Simulation summary

Task: estimate the r2SCAN meta-GGA result for Fe on Ga's site in zinc-blende GaAs (space group F-43m) (in its lowest form at each charge).
Answer: elastic dipole P at charge 0, with P$_{ij}$ = P δ$_{ij}$ (positive for expansion of the host) -0.4 eV